Simulation summary

an intermediate of the gas-phase oxidative addition Ir(acac) + CH4 → IrH(acac)(CH3) (singlet, with both the old and the new bonds; acac: acetylacetonate) was studied in ωB97X-D3(BJ), where its ΔS(298 K, 1 bar) relative to separated reactants equals -122.6 J/(mol K) and its Hirshfeld charge of the first reactant fragment equals -0.07 e. Within r²SCAN+rVV10, interstitial W in stibnite Sb2S3 in Pnma (remark: the spin is unsure; a lower state may be missing) is found to have a number of unpaired spins in charge state +6 of 0.0, a number of unpaired spins in charge state +5 of 1, a number of unpaired spins in charge state +3 of 3, a number of unpaired spins in charge state +2 of 0.0, a number of unpaired spins in charge state 0 of 0.0 and a number of unpaired spins in charge state -1 of 1. Within r²SCAN on r²SCAN+rVV10 geometries, an O atom (bonded to H and P; donating an H bond to F) of intact adsorbed BuPO3H2 on amorphous SiO2 with 4.1 F atoms/nm² (at a coverage of 0.69/nm²) (remark: one small patch, and a learned potential made the glass; the surface is metastable, as it has a lower form) is found to have a ground-state Bader charge of O of -1.43 e, a final-state partial charge on O from Bader analysis, including the charge of the core hole of -0.99 e and an adsorbate Bader electron gain in the core-hole state (overstates charge transfer) of 0.10. The etch step *Sn + *OH + HCl(g) → *Sn-Cl + H2O(g) (HCl turning OH into H2O; once the site has reacted with 1 HCl) on SnO2(110) (rutile, P4_2/mnm, clean surface) (simulation box with 1.29 nm² in-plane area) was studied in r²SCAN+rVV10 (remark: not checked against measurements; no saddle was found; sensitive to the slab's thickness), where its forward barrier from the starting geometry of the path equals 0.00 eV. N on Si's site with added H near the interface of SiO2 on Si0.75Ge0.25(001) strained to Si (2.4 angstroms inside the Si0.75Ge0.25 from interface 1) was studied in HISS (remark: one site in one model; one charge is only metastable; includes a wider rearrangement of the stack; the same calculation in HSE06 missed its lab check), where its defect transition level (-1/-2) above E_V of Si0.75Ge0.25 equals 1.57 eV. An In atom (neighbours O at 2.11, 2.18, 2.20, 2.21, 2.33 and 2.49 Å; nearest metal Ga at 3.11 Å; 4.25 Å from the defect) at an O vacancy holding one H (charge 0; as H on metal; the missing O was bonded to 2 In and 1 Ga; nearest metals Ga at 1.9 Å, In at 2.3 Å, Zn at 2.7 Å, In at 2.7 Å and In at 3.6 Å) in amorphous InGaZnO4 (cooled at 270 K/ps) was studied in HSE06 on r²SCAN geometries (remark: a learned potential made the glass; it may ionize in a larger cell; this form is never the stable one in HSE06), where its s-orbital spin population in the atom's PAW sphere equals 0.007 electrons, its atomic p spin population (PAW sphere) equals 0.002 electrons and its d-orbital spin population in the atom's PAW sphere equals 0.000 electrons. Within rev-vdW-DF2, MoCp2Cl2 adsorbed on Mo(110) precovered with 11.4 O per nm² (slab area 1.75 × 10⁻¹⁴ cm² per cell) (remark: the layer has a lower arrangement that the search missed) is found to have a total net Bader charge summed over the adsorbate atoms of 0.14 e, a ΔΦ (after minus before adsorption) of -2.07 eV and a highest harmonic wavenumber of the adsorbate of 3183 cm⁻¹. An O atom (of a hydroxyl; neighbours Ga at 1.97 Å (which has 4 O), In at 2.21 Å (6 O), In at 2.42 Å (6 O); H at 0.995 Å; 1.0 Å from the defect) at interstitial H (charge +1; as a hydroxyl; nearest metals Ga at 2.3 Å, In at 2.6 Å, In at 2.6 Å, Ga at 2.7 Å and Ga at 2.7 Å) in a-InGaO (In:Ga = 1:2) (1 eV line broadening, absolute energy scale set by the measured peak of ZnO) was studied in LAK with a full core hole on r²SCAN geometries (remark: such values missed their lab check; a learned potential made the glass), where its O K-edge absorption onset at a cross section of 0.25 Mb equals 533.83 eV, its centre of gravity of the oxygen K-edge X-ray absorption spectrum over 528–548 eV equals 539.51 eV, its X-ray absorption peak energy E_p (O K edge, 1st of 2 peaks) equals 537.5 eV and its O K-edge absorption peak energy (2nd of 2 peaks) equals 539.1 eV. Within r²SCAN, the nearest metal to an H on metal at an O vacancy holding two H (charge 0) in amorphous indium gallium zinc oxide with an atomic ratio of In:Ga:Zn = 2:1:3 (remark: such values missed their lab check, which had only other elements; a learned potential made the glass) is found to have a mean abs(C_Q) of ¹¹⁵In over 7 sites where the atom is In of 235 MHz, a lower end of the range of ¹¹⁵In C_Q magnitudes at 7 indium sites of 115 MHz, a ¹¹⁵In nuclear quadrupole coupling constant C_Q (absolute value, maximum over 7 indium sites) of 459 MHz, a ¹¹⁵In C_Q magnitude std. dev. (1σ, 7 In sites) of 114 MHz, a ⟨abs(C_Q)⟩ of ¹¹⁵In over 3 sites bonded to 4 O and 1 H of 319 MHz and a ⟨abs(C_Q)⟩ of ¹¹⁵In over 4 sites bonded to 5 O and 1 H of 173 MHz. An O atom (bonded to 4 Zn; 3.07 Å from the defect) (the higher in coupling of 2 such) at interstitial H (charge -1; as H on metal; nearest metals Zn at 1.6 Å, Zn at 1.7 Å, Zn at 2.8 Å, Zn at 3.1 Å and Zn at 3.2 Å) in a-GaZnO (Ga:Zn = 1:5) was studied in LAK on r²SCAN geometries (remark: such values missed their lab check; a learned potential made the glass; usually not the lowest form at this charge; includes a lasting rearrangement of the glass), where its ¹⁷O quadrupolar coupling constant C_Q equals -1.58 MHz. P42/nmc-phase HfO2 whose cation sites are 6.25% Gd and whose anion sites are 3.12% F (fully relaxed, single Hf30Gd2O62F2 SQS) was studied in HSE06 on r²SCAN+rVV10 geometries (remark: not checked against measurements; 4f levels left out), where its theoretical energy band gap (counting any defect levels) equals 6.18 eV. Within HSE06, an O-decorated N vacancy near the SiO2/Si3N4 interface (depth in a-Si3N4 = 0.7 Å, relative to interface 1) (remark: one site in one model) is found to have a total spin magnetization in charge state 0 of 1 μ_B, a length of the shortest bond formed by the O atom, with Si, charge state 0 of 1.626 Å, an IAO charge on the oxygen atom (q = 0) of -0.91 e and a max. Hirshfeld spin per atom (Si, q = 0) of 0.67 μ_B. The O atom (of those within 4 Å) whose 1s level changes most at an O vacancy holding one H (charge -1; with two electrons trapped on metals) in amorphous In2O3 was studied in r²SCAN (remark: such values missed their lab check; a learned potential made the glass; most sites may ionize in a larger cell; some sites aren't minima in HSE06; some sites include a lasting rearrangement of the glass; most sites are probably less stable than at charge +1), where its mean magnitude of the ¹⁷O quadrupolar coupling constant C_Q over 9 sites equals 3.34 MHz, its lowest absolute value of C_Q(¹⁷O) across 9 sites equals 1.58 MHz, its largest absolute ¹⁷O NQCC (C_Q) of 9 oxygen sites equals 4.85 MHz, its ¹⁷O NQCC (C_Q) magnitude scatter (1σ, N = 9 sites) equals 1.20 MHz, its size of the quadrupole coupling C_Q of ¹⁷O, mean over the 5 sites where it's bonded to 3 In equals 3.77 MHz and its size of the quadrupole coupling C_Q of ¹⁷O, mean over the 4 sites where it's bonded to 4 In equals 2.81 MHz. The Ta_i defect in WN in Pm-3m, no. 221 was studied in r²SCAN (remark: not checked against measurements), where its dissolution energy of Ta, referenced to bulk Ta equals -0.50 eV. Within r²SCAN on HSE06 geometries, a La_Zr-Ta_Hf pair in HfZrO4 in Pc, no. 7 (polar orthorhombic phase, Hf and Zr in alternate (001) planes, charge -1, spin 1/2, about C1 symmetry, nucleus: O with 1 Hf at 2.07 Å, 2 Zr at 2.19 to 2.20 Å and 1 Ta at 2.30 Å, 2.3 Å from the atom with the most spin) (remark: the sign means little, as η is near 1) is found to have a ¹⁷O quadrupolar coupling constant C_Q of 0.99 MHz. Within HSE06 ΔSCF on r²SCAN+rVV10 geometries, an S atom (in Cl2S, which has no bond to the surface; bonded to 2 Cl) of reacted SOCl2 (split into Cl2S (with no bond to the surface) and O (on Si)) on Si(100)(2×1) with 0.5 ML OH and 0.5 ML H paired on each dimer, with OH confined to one side of the row (at a coverage of 0.85/nm²) (remark: its lab check passed, but had no case like this; the surface is metastable, as it has a lower form; other products may be lower; less sure, as electrons probably drifted into a level that the hole pulls down; a charge-transfer final state, so the main line may lie higher) is found to have a S 2p3/2 BE (vs. E_vac of the adsorbate-free surface, one-point calibration to experiment) of 169.21 eV. A Sc_Hf-H_i pair in monoclinic HfO2 (charge-state-specific ground-state geometry) was studied in DD-r²SCAN (remark: the pair may not be bound; not checked against measurements), where its relaxation volume at charge -2, Fermi level at the top of the valence band equals 6.7 Å^3, its relaxation volume of the defect with charge -2, electron chemical potential at the CBM equals 4.2 Å^3, its linear strain dependence of the formation energy under in-plane biaxial tension on (001), defect charge -2, Fermi level pinned at the valence band edge equals -125 meV/% and its formation energy change per unit tensile strain under [100] uniaxial stress, q = -2, E_F at the valence band maximum equals -151 meV/%. Within HISS, C_Si near the SiO2/4H-SiC polar-face interfaces (model 3) (SiO2/4H-SiC interface #1 (Si-face, (0001)), 1.7 Å on the amorphous SiO2 side, bonded to 4 O) (remark: one site in one model; one charge is only metastable; the same calculation in HSE06 missed its lab check) is found to have a (0/-1) charge transition level above the VBM of 4H-SiC of 4.80 eV and a (0/-2) charge transition level above the VBM of 4H-SiC of 3.86 eV. the gas-phase protolysis RuCl4 + N2H4 → Ru(NH2NH)Cl3 + HCl was studied in transition-state theory with Eckart tunneling on PW6B95-D3(BJ)//ωB97X-D3(BJ) (remark: the same calculation in ωB97M-V missed its lab check on rates; in ωB97M-V at 300 °C it's limited by collisions, so only an upper bound; a ground state's spin is unsure; needs a change of spin, so may be far slower; overstated, as the saddle lies below the reactants), where its log10 of the high-pressure rate constant k_∞ (cm³ molecule⁻¹ s⁻¹) on the triplet potential energy surface at T = 100 °C equals -9.4, its log10 of the high-pressure rate constant k_∞ (cm³ molecule⁻¹ s⁻¹) on the triplet potential energy surface at T = 200 °C equals -9.4, its log10 of the high-pressure rate constant k_∞ (cm³ molecule⁻¹ s⁻¹) on the triplet potential energy surface at T = 300 °C equals -9.5 and its log10 of the high-pressure rate constant k_∞ (cm³ molecule⁻¹ s⁻¹) on the triplet potential energy surface at T = 400 °C equals -9.8. The Fe_Mg defect in rock-salt MgO (total spin moment of 4 μB in the +2 charge state and 5 μB in the +1 charge state) was studied in HSE06 (remark: such values missed their lab check), where its effective vibrational quantum ħΩ at charge +2 along the generalized coordinate Q between charge states +2 and +1 equals 57 meV, its lattice relaxation energy in charge state +1, starting from the relaxed structure of charge state +2 equals 1.49 eV, its Huang–Rhys factor in charge state +1, starting from the geometry of charge state +2 equals 23, its effective vibrational quantum ħΩ at charge +1 along the generalized coordinate Q between charge states +2 and +1 equals 59 meV and its emission bandwidth at 0 K for electron capture by a center of charge +2 equals 0.80 eV. Within HSE06, a Ga vacancy near the interface of Al2O3 on In0.5Ga0.5As(001) with As surface termination (interface 1 (Al2O3 on the upper As-terminated (001) face of In0.5Ga0.5As), 2.4 Å into In0.5Ga0.5As, bonded to 4 As) (remark: one site in one model; the defect moves or rebonds away from this site; includes a wider rearrangement of the stack; not converged with the cell's size; this method missed its lab check) is found to have a defect transition level (+1/-1) above E_V of In0.5Ga0.5As of 0.04 eV, a distance below the In0.5Ga0.5As CBM of the Fermi level at which charge states +1 and -1 have equal formation energy of 0.48 eV, a defect level (+1/-1) above E_V of a-Al2O3 of 4.11 eV and an E_CBM(a-Al2O3) − ε(+1/-1) of 1.33 eV. Within LAK on r²SCAN geometries, an In atom (bonded to 6 O; 3.47 Å from the defect) at an O vacancy (charge +2; the missing O was bonded to 3 In and 1 Zn; nearest metals In at 2.2 Å, Zn at 2.2 Å, In at 2.5 Å, In at 2.5 Å and Zn at 3.2 Å) in a-InZnO (In:Zn = 1:2) (remark: such values missed their lab check, which had only other elements; a learned potential made the glass; includes a lasting rearrangement of the glass) is found to have a C_Q(¹¹⁵In) of -145 MHz. Randomly distributed Al vacancies in Al3Y in P6_3/mmc, no. 194 (6.2 defects per 100 lattice sites, i.e. 8% of the Al sublattice, static lattice, directionally averaged) was studied in LDA + Kubo-Greenwood on PBEsol geometries, where its electrical resistivity in the T → 0 limit equals 89.6 micro-ohm cm and its residual electrical resistivity normalized by defect concentration equals 14 μΩ cm per % of sites. An In atom (bonded to 6 O; 3.65 Å from the defect) at interstitial H (charge -1; as H on metal; nearest metals In at 1.8 Å, In at 1.9 Å, In at 3.0 Å, In at 3.5 Å and Zn at 3.6 Å) in a-InZnO (In:Zn = 5:1) was studied in r²SCAN (remark: not checked against measurements; a learned potential made the glass; usually not the lowest form at this charge; without the cell's charged background, about 0.2 eV higher per unit of positive charge; with the core hole its sign may differ), where its initial-state In 1s core-level binding energy shift relative to the In average in the defect-free film equals -0.38 eV and its initial-state contribution to the In 1s binding energy shift, referenced to the same atom with no defect present equals 0.02 eV.